DFT results

BeRbCl3 (010) surface (space group Cmc21), 20.6 Å slab / HSE12s / ionization potential: 7.84 eV